DFT results

| crystal | symmetry | case | measured | method | remark | result |
|---|---|---|---|---|---|---|
| Rb4PtPdC4 | P-3m1 | - | - | DFT (PBEsol) | - | atomic volume 25.8 Å³/atom |
| TiVSi4 | Amm2 | W substituting for V, 1 in 6 | - | DFT (PBE) | - | a-axis lattice constant 3.574 angstrom; cell length b 3.486 angstrom; length of lattice vector c 13.31 angstrom; mean distance between the dopant and its 10 nearest neighbours 2.655 angstrom; volumetric strain based on volume per atom 0.718 % |
| InS | P63/mmc | sheet, 3 layers | - | optB86b-vdW | - | ionization energy 6.13 eV |
| OsSbSe | P21/c | (001) surface plane, 8.8 Å thick layer | - | HSEsol | - | E_vac − E_F 4.93 eV |
| ordered Hf0.5Zr0.5O2 | I41/a | - | - | PET-OMAD-S (machine-learned potential) | - | atomic volume 11.0 Å³/atom |
| γ-titanium aluminide | P4/mmm | - | - | DFT (PBE) | - | atomic volume 16.2 Å³/atom |
| Na2BrF | P4/mmm | - | - | DFT (PBE) | - | K_0 25 GPa |
| Sn2TiSe6 | P-3m1 | Ga_Sn center, sublattice concentration 1/8 | - | PBE+D3(BJ) | - | ΔE_sub 0.24 eV |
| ε-hafnium dihydride | - | - | a = 4.882 Å (tetragonal, 298 K, face-centred tetragonal cell) | r2SCAN meta-GGA | - | a-axis lattice constant 3.456 angstrom; length of lattice vector c 4.301 angstrom |
| nickel monoaluminide | - | slab model of the (110) surface, approximately 14 Å thick, with Pt on the outermost Al sites | - | DFT (PBE) | - | mean density of states in a window of roughly ±0.2 eV centred on E_F 0.556 states/eV per atom |
| SiGe | C2/c | (001) surface, 11.1 Å film, hydrogen-capped | - | AM05 | - | ionization energy 4.71 eV |
| As2Sb2SeTe4S | - | sheet | - | DFT (PBEsol) | - | average distance from each atom to its closest neighbor 2.730 angstrom; z_max − z_min of the atomic positions 7.040 angstrom; a-axis lattice constant 4.014 angstrom; cell length b 6.994 angstrom; average nearest-neighbor distance around Te (CN = 3) 2.951 angstrom; average nearest-neighbor distance around S (CN = 3) 2.611 angstrom |
| ordered Na0.5Li0.5Ta0.5Nb0.5O3 | R3 | - | - | DFT (PBE) | - | formation energy from the elements -2.61 eV per atom |
| ordered Ge1.5Si1.5N4 | C2 | - | - | r2SCAN meta-GGA | - | computed bandgap energy 3.48 eV |
| Ni2Pt | Immm | (001) surface plane, 11.6 Å thick layer | - | r2SCAN meta-GGA | - | magnetization M 0.71 Bohr magnetons per atom |
| PtBaSi3 | I4mm | (100) surface plane, 8.8 Å thick layer | - | WC | doubtful | mean density of states in a window of roughly ±0.2 eV centred on E_F 0.370 states/eV per atom |
| 3C-silicon carbide | F-43m | - | bulk modulus 210 GPa (β (cubic)) | r2SCAN meta-GGA | - | K_0 227 GPa |
| WGeSi | I4mm | - | - | DFT (PBE) | - | mean density of states in a window of roughly ±0.2 eV centred on E_F 0.174 states/eV per atom; Fermi-surface average of v_F 4.794 10⁵ m/s; Hill-averaged shear modulus G_H 156.9 GPa; Young's modulus (Voigt–Reuss–Hill average) 372.4 GPa; elastic stiffness constant C11 362.4 GPa; elastic stiffness constant C12 127.0 GPa |
| Al2CuCo | Cmmm | - | - | MACE-MPA-0 (machine-learned potential) | - | minimum optical phonon frequency ω_min at the Γ point (imaginary modes negative) 50.97 cm⁻¹ |
| alpha-cristobalite SiO2 | P41212 | neutral O vacancy, 24-atom cell, Si-rich | - | rVV10 | doubtful: it includes the strain energy of another functional's geometry | formation energy 0.91 eV |
| SnTiS4 | C2/m | 2D form, 2 ML | - | PBE+D3(BJ) | doubtful | mean density of states in a window of roughly ±0.2 eV centred on E_F 0.135 states/eV per atom |
| Li2Mo6P3Cl3 | Pm | sheet, 1 layer | - | PBE+D3(BJ) | doubtful | electron affinity 3.85 eV |
| W6C5 | C2/m | (110) surface, 8.7 Å film | - | DFT (PBEsol) | - | surface energy 2.43 J m⁻² |
| AuNa2 | I4/mcm | (100) surface plane, 7.4 Å thick layer | - | r2SCAN+SOC | doubtful | mean density of states in a window of roughly ±0.2 eV centred on E_F 0.335 states/eV per atom |